KBa3Bi4O12 in R-3m | DFT (r2SCAN) | density 7.59 g/cm³ | energy above competing phases 5 meV/atom | cohesive energy 4.33 eV/atom | states at Fermi level 0.09 per eV per atom
RbNaSiF6 in F-43m, #216 | DFT (r2SCAN) | density 3.18 g/cm³ | energy above competing phases 66 meV/atom | cohesive energy 4.62 eV/atom
Ga in Fm-3m | DFT (r2SCAN) | density 6.44 g/cm³ | cohesive energy 2.69 eV/atom | states at Fermi level 0.379 per eV per atom [measured: Ga (Cmce): cohesive energy 277 kJ/mol (enthalpy of atomisation); Ga (orthorhombic, Cmce): density 5.904 g/cm³ (302.8 K, solid)]
CaCd2In in P4/mmm | DFT-PBEsol | density 6.59 g/cm³ | states at Fermi level 0.53 per eV per atom
Dy2Ti3O9 in Pnma | DFT (r2SCAN) | density 6.11 g/cm³ | energy above competing phases 30 meV/atom
CuZn2GaS4 in I-42m | DFT (r2SCAN) | density 4.27 g/cm³ | energy above competing phases 3 meV/atom | cohesive energy 3.53 eV/atom
CsCuBr2 in I-4m2, #119 | r²SCAN+rVV10 | density 4.99 g/cm³ | energy above competing phases 36 meV/atom | cohesive energy 3.15 eV/atom
CuNbS2 in P63mc | DFT (r2SCAN) | density 5.60 g/cm³ | energy above competing phases 29 meV/atom | cohesive energy 5.03 eV/atom
boron nitride in P-6m2, #187 | r²SCAN+D4 | density 2.32 g/cm³ | energy above competing phases -1247 meV/atom [measured: BN (phase not stated): density 2.25 g/cm³ (300 K)]
PrPd2Si2 in I4/mmm, #139 | DFT (r2SCAN) | density 7.61 g/cm³ | energy above competing phases -65 meV/atom | states at Fermi level 0.43 per eV per atom
Hg2OCl in C2/m, #12 | r²SCAN+rVV10 | density 8.55 g/cm³ | energy above competing phases 47 meV/atom | cohesive energy 1.96 eV/atom [measured: Hg2OCl (terlinguaite, C2/c): density 9.31 g/cm³ (X-ray)]
SrCaAg2I6 in R-3, #148 | DFT (r2SCAN) | density 4.48 g/cm³ | energy above competing phases 48 meV/atom | cohesive energy 2.94 eV/atom
ordered K0.5Na0.5H in R-3m, #166 | rev-vdW-DF2 | density 1.49 g/cm³ | energy above competing phases 33 meV/atom
NaTbSiO4 in Pnma, #62 | DFT (r2SCAN) | density 4.91 g/cm³ | energy above competing phases -29 meV/atom
lead zirconate titanate 50/50 in P4mm, #99 | DFT (r2SCAN) | density 7.82 g/cm³ | energy above competing phases 21 meV/atom | cohesive energy 5.93 eV/atom
Li2AlSb in F-43m | DFT-PBEsol | density 3.38 g/cm³ | states at Fermi level 0.31 per eV per atom